[HSE06] LiLa2TaO6 (space group R-3), (11-20) surface, 5.7 Å film: electron affinity = 1.71 eV